Ti2NbAl9 (space group P-1, #2), neutral missing aluminum atom (site 2 of 4), relative to the pure elements, supercell of 24 atoms by DFT-r2SCAN → E_f 2.98 eV
NbWAlC (space group P63mc, #186), neutral missing tungsten atom, relative to the pure elements, supercell of 32 atoms by PET-OMat-S (machine-learned potential) → E_f 1.66 eV
GaAlN2 (space group P3m1, #156), neutral missing gallium atom (site 2 of 2), relative to the pure elements, supercell of 32 atoms by PET-OMat-S+D3(BJ) (machine-learned potential) → E_f 7.32 eV
AlGa3N4 (space group P3m1, #156), neutral missing gallium atom (site 2 of 3), relative to the pure elements, supercell of 32 atoms by DFT-PBEsol → E_f 7.41 eV